Computed values

compound; symmetry; case; method; remark; result; experiment
Hf2ZrSe2Te4; P3m1; +0.8% uniaxial strain along [11-20]; HSE06+D3(BJ); -; atomic volume 26.8 Å³/atom; -
Pd9AlMn2; P-3m1, trigonal; -; hybrid DFT (HSE06); -; ΔEf -0.59 eV/atom; -
InK2CsCl4; P2/m, monoclinic; -; DFT (r2SCAN); without LO-TO splitting; top zone-centre optical mode 156 cm-1; -
Mo3NbTi4N4; I4mm, tetragonal; -; BEEF-vdW; -; density of states within about 0.4 eV of the Fermi energy 0.584 states/eV per atom; -
Ga4PAsSb2; Pmm2, orthorhombic; -0.75% strain applied along the [010] axis; SevenNet-0+D3(BJ) (machine-learned potential); -; lowest optical phonon frequency at Γ (imaginary shown as negative) 50.10 cm-1; -
MgAs2O6; P-31m; -1.6% uniaxial strain along [11-20]; DFT (r2SCAN); -; "strain energy Es 2.614 meV per atom; applied uniaxial stress (σ > 0 for tension) -5.254 GPa"; -
BaZrSi2O7; C2; -; DFT (PBEsol); -; incompressibility 129 GPa; -
CaAgZnSi2; I-4m2; -; DFT-LDA; -; ΔEf -0.36 eV/atom; -
InHBr; Immm, orthorhombic; -; DFT (PBEsol); -; static dielectric constant κ 22.4; -
Mn2C; Pnnm, orthorhombic; -; PBEsol+DMFT; -; "largest long-lived d-shell local moment in the paramagnetic state 1.912 μB; maximum equal-time d-shell moment 2.640 μB"; -
Mo2W2S7Se; P3m1, trigonal; (0001)-plane biaxial strain: +1.5%; GLLB-SC; -; calculated lowest direct bandgap 1.214 eV; -
InGa3Te3S; P3m1; -1% biaxial strain in the (0001) plane; HSE06+D3; without LO-TO splitting; top zone-centre optical mode 294 cm-1; -
In2P2S2Te3Se3; P1, triclinic; -; SCAN+rVV10; doubtful: it includes the strain energy of another functional's geometry; InPSSe3–InPSTe3 mixing energy (P1 endmembers as reference) 11.54 meV per atom; -
W5Ti3; Cmmm, orthorhombic; -; EAM (force field); -; lowest optical phonon frequency at Γ (imaginary shown as negative) 115.9 cm-1; -
RhNaSe2; R3m, rhombohedral; lattice parameters set to AgRhSe2 values; hybrid DFT (HSE06); -; "mean NN distance 2.521 angstrom; average nearest-neighbor distance at the 5-coordinate Na site 2.817 angstrom"; -
NiBaPF; P4/nmm, tetragonal; -; DFT (r2SCAN); -; atomic volume 18.7 Å³/atom; -
lithium scandium oxide (LiScO2); I-42d, tetragonal; -; DFT (r2SCAN); -; atomic volume 12.3 Å³/atom; -
Zr2NaAsTe2; R-3m, rhombohedral; -; DFT (r2SCAN); -; atomic volume 25.3 Å³/atom; -
Al2IrTi; Cmmm, orthorhombic; -; DFT (PBEsol); doubtful: it relaxed to a cell whose proportions differ from the given one's by over 8%; calculated band-gap energy 0.00 eV; -
Ag2GeTe3; Cm, monoclinic; -; hybrid DFT (HSE06); -; atomic volume 31.6 Å³/atom; -
Al3BN4; P-43m, cubic; (110)-plane biaxial strain: -0.5%; MS0; -; calculated band-gap energy 4.00 eV; -
Cd2ZnLa3; P4/mmm, tetragonal; lattice parameters set to La3ZnIn2 values; DFT (r2SCAN); -; ρλ along the c-axis 17.01 10⁻¹⁶ Ω m²; -
NiPdScMg; F-43m, cubic; -; hybrid DFT (HSE06); without LO-TO splitting; top zone-centre optical mode 283 cm-1; -
HfZr2Pt3Zn3; Amm2; -; hybrid DFT (HSE06); -; atomic volume 17.3 Å³/atom; -
wurtzite BeO; P63mc; -2.25% uniaxial strain along [0001]; B3PW91; -; calculated band-gap energy 9.91 eV; unstrained BeO (wurtzite, P63mc): band gap 10.59 eV
Zn2Ag4Si2Se3S5; P1, triclinic; +3% strain applied along the [100] axis; DFT (PBEsol); doubtful; static dielectric constant κ 10.1; -
Sc4InN5; I4/m; -; WC; -; calculated lowest direct bandgap 1.417 eV; -
Ti2Ir; I4/mcm; -; PET-MAD-S 1.6 (machine-learned potential); doubtful: the cell is unstable against strain in DFT; "G_Hill 24.86 GPa; VRH Young's modulus 70.54 GPa; stiffness matrix element C11 174.9 GPa; stiffness matrix element C12 165.4 GPa; stiffness matrix element C13 78.31 GPa; stiffness matrix element C33 307.3 GPa"; -
Zn3SSeTe; Cm, monoclinic; -; r2SCAN+D3(BJ)-ATM; without LO-TO splitting; top zone-centre optical mode 306 cm-1; -
TlAgGeCl6; P312, trigonal; -; SevenNet-l3i5 (machine-learned potential); -; "G_Hill 3.52 GPa; VRH Young's modulus 9.88 GPa; stiffness matrix element C11 29.80 GPa; stiffness matrix element C12 21.27 GPa; stiffness matrix element C13 12.29 GPa; stiffness matrix element C33 17.68 GPa"; -
AlPt2Y; P6_3/mmc, hexagonal; -; PET-OMat-S (machine-learned potential); -; lowest optical phonon frequency at Γ (imaginary shown as negative) 61.37 cm-1; -
In2GaPAs2; Imm2; -; DFT (PBEsol); -; elastic-constant Debye temperature TD 281.9 K; -